DFT results

crystal; symmetry; functional; energy of mixing from RbLiSnCl6 and RbLiSnBr6 in the P312 structure [meV/atom]
Br3Cl3LiRbSn; P1; PBEsol; 0.058